rutile GeO2 [P42/mnm], As on Ge's site next to a vacancy of Ge, charge -2, spin 1/2, about C1 symmetry, nucleus: Ge with 6 O at 1.74 to 1.97 Å, 1.91 Å from the atom with the most spin / DD-PBE0 on HSE06 geometries / ⁷³Ge quadrupolar coupling constant: 37.1 MHz / spin density integrated over the atom's Voronoi cell: -0.008 electrons